Te1 Zn1, N replacing Te adjacent to a Te vacancy, charge-state-specific ground-state geometry by DFT-HSE06 (remark: not checked against measurements) → lowest principal value of the defect elastic dipole, q = +1, Fermi energy at the valence-band maximum (expansion positive) -8.4 eV, elastic dipole tensor, middle principal component, q = +1, EF at VBM, positive if the defect expands the lattice -7.9 eV, elastic dipole tensor, max. principal value (q = +1, EF at VBM, > 0 for expansion) -3.8 eV
Al1 Rh1 (#221), In replacing Rh by PBEsol on r2SCAN geometries (remark: not checked against measurements; may not be converged with the cell's size) → solution energy of In relative to bulk In and bulk Rh 4.31 eV
a-SiO2 surface at a coverage of 4.1 OH/nm², band of the antisymmetric C-H stretch of CH3 bonded to N (mixed with the antisymmetric C-H stretch of CH3 bonded to C; the higher in wavenumber of 2 such; 2 modes per cell) at the reacting site before the step (O)2Hf(NEtMe)2* + H2O → (O)2Hf(NEtMe)(OH)* + HNEtMe (earlier: Hf(NEtMe)4 binds at O-H and loses NEtMe as HNEtMe, then the grafted group loses NEtMe as HNEtMe to another O-H), in-plane cell area of 1.5 nm² by DFT-PBEsol (remark: not checked against measurements; one small patch, and a learned potential made the glass) → out-of-plane IR intensity per cell 2.4 km/mol
cluster of 3 Sn atoms on a MoSe2 monolayer, before reaction with the surface by DFT-PBEsol (remark: the same calculation in r2SCAN+rVV10 missed its lab check) → ΔE(upright or heaped − flat-lying) 0.14 eV
theta-Al2O3, Mg replacing Al adjacent to the H interstitial, charge +1, spin 1/2, on the Al site with 6 O at a mean 1.93 Å, about C1 symmetry, nucleus: Al with 4 O at 1.73 to 1.83 Å, 1.83 Å from the atom with the most spin by r2SCAN on HSE06 geometries (remark: HSE06, which gave the structure, may spread the hole too far) → aluminum-27 nuclear quadrupole coupling eQV_zz/h 8.50 MHz, integrated spin magnetization in the atom's Voronoi volume -0.004 electrons
monoclinic HfO2 (P21/c), Nb on Hf's site next to a vacancy of O, charge +2, spin 1/2, on the O site with 3 Hf at a mean 2.08 Å, about C1 symmetry, nucleus: Nb with 6 O at 1.92 to 2.24 Å, part of the defect and with the most spin by r2SCAN on HSE06 geometries (remark: transition-metal guests' couplings missed their lab check; the orbital term is left out, and may be large; in a test radical the isotropic part was over 25% off the all-electron value) → anisotropic hyperfine constant b of ⁹³Nb (A∥ = a + 2b) 49.8 MHz
GaP (F-43m) with Ge on 3.12% of the P sites (7.7×10²⁰ cm⁻³), periodic array of neutral dopants, at the undoped r2SCAN lattice, no spin-orbit coupling by DFT-r2SCAN (remark: not checked against measurements) → valence band maximum minus Fermi energy for the pristine crystal with an equal number of holes in the rigid-band picture 0.216 eV, N(EF) of the undoped host with rigid bands at the same hole concentration 5.5e+21 per eV per cm³
wurtzite ZnO (P63mc), Ag on Zn's site next to a vacancy of O, charge 0, spin 1/2, about Cs symmetry, nucleus: O with 4 Zn at 1.94 to 2.00 Å, 4.35 Å from the atom with the most spin, mean of 2 alike by r2SCAN on HSE06 geometries (remark: this charge is never the stable one; in a test radical the isotropic part was over 25% off the all-electron value) → isotropic part of the ¹⁷O hyperfine tensor -9.95 MHz, ¹⁷O anisotropic HFCC A_aniso (A∥ = A_iso + 2A_aniso) -4.16 MHz
[TeOF4]²⁻(aq), square-pyramidal, 2S+1 = 1 by B3LYP-D4/C-PCM with no outer waters → highest harmonic frequency 759 cm-1
H interstitial at the SiO2/Si0.75Ge0.25(110) interface (Si0.75Ge0.25 strained to Si), within amorphous SiO2, 1.3 Å off interface 1, attached to 1 O in charge state q = +1, to 1 Si in charge state q = -1 by HISS (remark: one site in one model; a metastable level in HSE06; its rebonding leaves an atom further out short of a bond; the same calculation in HSE06 missed its lab check) → thermodynamic charge transition level ε(+1/0) referenced to the Si0.75Ge0.25 valence band maximum 0.84 eV, thermodynamic charge transition level ε(0/-1) referenced to the Si0.75Ge0.25 valence band maximum 0.55 eV
dimerized Ge(100) (2×1) with a monolayer of H, one on each dimer atom, C atom (in C5H5Mg; bonded to H, 2 C and Mg; one of 5 alike) of the adsorbed product of the step Ge-H* + MgCp2 → Ge-Mg(C5H5)* + CpH, adsorbed at a surface density of 0.78 × 10¹⁴ per cm² by HSE06 ΔSCF on r2SCAN+rVV10 geometries (remark: its lab check passed, but had no case like this; the product may have lower forms) → binding energy Eb of the carbon 1s level with respect to the vacuum level of the surface without adsorbates (calibrated to one measured line) 289.54 eV
amorphous indium gallium oxide with an atomic In:Ga ratio of 1:5, Ga atom (bonded to 4 O; 2.82 Å from the defect) at interstitial H (charge -1; as a hydroxyl; nearest metals Ga at 2.5 Å, Ga at 2.6 Å, Ga at 2.8 Å, Ga at 3.0 Å and Ga at 3.2 Å) by DFT-r2SCAN (remark: not checked against measurements; a learned potential made the glass; metals trap two of the electrons, and in HSE06 such forms are almost never as stable as charge +1; includes a lasting rearrangement of the glass; without the cell's charged background, about 0.2 eV higher per unit of positive charge; with the core hole its sign may differ) → ΔEB(Ga 1s, initial state) with respect to the pristine-film Ga average 0.26 eV, Ga 1s binding energy shift without final-state effects, relative to the same atom in the absence of the defect -0.02 eV